GeAsSe [#52], Se-site Sb (Sb_{Se}) / DD-RSH-CAM (remark: this method missed its lab check on levels) / zero-phonon line for hole capture in charge state -1 1.48 eV / dFC (hole capture, initial charge state -1) 0.14 eV / avg. phonon energy (h⁺ capture at q = -1) 24 meV / lower bound on the Huang–Rhys factor S for hole capture in charge state -1 5.9 / crossing-point barrier for nonradiative multiphonon hole capture by the center in charge state -1 3.09 eV / emission peak energy for radiative hole capture in charge state -1 1.33 eV
BPSG (Si28B6P4O75 model, Si:B:P = 14:3:2), reaction P=O + HF → P(F)-OH of one molecule with one P=O bond, at one 1.45 Å P=O bond of the attacked PO4 unit, selected for low transition-state energy, the doubly bonded O bound to 1 P / rev-vdW-DF2 on r²SCAN+rVV10 geometries (remark: not checked against measurements; the glass is a bond-switching model) / energy of the pre-reaction complex relative to the gas-phase molecule and the bare glass -0.54 eV
β-trisilicon tetranitride [#176], Si-site C complexed with an O interstitial (C_{Si}–O_{i}), charge -1, spin 1/2, about C1 symmetry, nucleus: N with 3 Si at 1.74 Å, 2.77 Å from the atom with the most spin / DD-PBE0 on HSE06 geometries (remark: this charge is never the stable one) / a_iso(¹⁴N) 4.44 MHz / ¹⁴N dipolar HFCC A_dip (A∥ = A_iso + 2A_dip) 3.07 MHz / e²Qq/h (¹⁴N) -2.08 MHz / net spin within the atom's Voronoi cell 0.051 electrons
calcium disilicide [#166], 0.2 at% Ca above stoichiometry / r²SCAN + transition-state theory with r²SCAN vibrations (remark: this method missed its lab check on diffusion in compounds; a lower path may exist) / Arrhenius activation energy of the basal-plane mass-transport diffusion coefficient of complete formula units (not a tracer coefficient) at 300 °C 2.64 eV / log10 of the mass-transport (not tracer) diffusion coefficient of whole formula units in cm²/s at 100 °C in the basal plane -39.2 / log10 of the mass-transport (not tracer) diffusion coefficient of whole formula units in cm²/s at 300 °C in the basal plane -26.6 / log10 of the mass-transport (not tracer) diffusion coefficient of whole formula units in cm²/s at 400 °C in the basal plane -23.0 / D0,⟂c(formula unit), net transport, not tracer 0.0004 cm²/s / diffusional activation volume, net transport of stoichiometric formula units rather than tracer, in-plane (basal) -0.03 atomic volumes
dissociative ionization of gaseous C2H5Cl into C2H5 + Cl⁺ + 2 e⁻ by electron impact, parent molecule: chloroethane / ωB97M-V//ωB97X-D3(BJ) / thermodynamic threshold (T = 0 K) 16.59 eV
gas-phase reaction InMeF2 → InMeF + F / PBE0-D3(BJ) / R(In-F_LG) in the reactant, LG = leaving group 1.944 Å / total Wiberg-Mayer bond order to the leaving ligand 0.63 / inverse compliance constant of the breaking bond 327 N/m / q_Bader(leaving ligand) in the reactant -0.73 e / vertical electronic dissociation energy (unrelaxed fragments) 468 kJ/mol
the gas-phase dissociative ionization e⁻ + EtSH → CH3CH2S + H⁺ + 2 e⁻, parent molecule: ethanethiol / B2GP-PLYP-D3(BJ)//ωB97X-D3(BJ) (remark: not checked against measurements) / thermodynamic threshold (T = 0 K) 17.14 eV
Si nitride Si-N bond cleavage by HF2⁻ (Si(NH2)F2-N(SiH3)2 cluster, aqueous phase), associative pathway, 3 additional explicit waters, etchant concentration 1 mol/L / ωB97M-V/SMD//B3LYP-D4 (remark: this method missed its lab check) / Gibbs energy ΔG at 25 °C of the third intermediate (an adduct) referenced to infinitely separated reactants -41.0 kJ/mol / fourth transition-state free energy with respect to infinitely separated reactants (hydrogen transfer, 25 °C) -17.5 kJ/mol / ΔG_IM4 relative to the sum of the isolated reactants (adduct, T = 25 °C) -46.1 kJ/mol / free energy at 25 °C of the 5th transition state, with 2 H transfers, taking the separated reactants as zero -11.5 kJ/mol / free-energy difference at 25 °C (fifth intermediate, an adduct, minus separated reactants) -42.2 kJ/mol / free-energy change at 25 °C on going from the separated reactants to the sixth transition state (cleavage of the Si-N bond) -27.8 kJ/mol
ruthenium monoaluminide [#221], free-standing 1.52 nm diameter [110] nanowire, Al29Ru29 per period, 58 atoms in total / r2SCAN / fraction of bulk bonds broken in the ideal cut (bond cutoff 3.1 Å) 18 % / undercoordinated atom fraction (as cut, before relaxation) 55 %
aqueous Ge(SiH3)(OH)2-SiH3 + F⁻ reaction (Ge–Si cleavage, SiGe cluster model), no further explicit waters, etchant at 1 mol/L, associative path / PBE0-D3(BJ)/SMD//B3LYP-D4 (remark: this method missed its lab check; the change with temperature is unreliable; with so few waters the separated reactants lie too high, so the etchant seems too reactive; ωB97M-V's barriers for Ge and SiGe are far above those from measured etch rates) / common logarithm of the transition-state theory (TST) rate per bond per second in 1 molar etchant at 80 °C 1.9
amorphous In-Ga-Zn-O (In:Ga:Zn = 3:2:1), Ga atom (neighbours O at 1.81, 1.85, 1.90 and 1.90 Å; nearest metal In at 2.95 Å; 3.76 Å from the defect) at an O vacancy (charge +2; the missing O was bonded to 2 In and 2 Ga; nearest metals In at 2.2 Å, Ga at 2.2 Å, Ga at 2.3 Å, In at 2.4 Å and In at 3.0 Å) / LAK on r²SCAN geometries (remark: such values missed their lab check; a learned potential made the glass; includes a lasting rearrangement of the glass) / ⁷¹Ga C_Q 19.2 MHz / EFG asymmetry parameter η 0.29
Be [P63/mmc], coherent twin boundary on (10-12) / PBEsol on r²SCAN geometries (remark: not checked against measurements) / planar fault energy 703 mJ/m²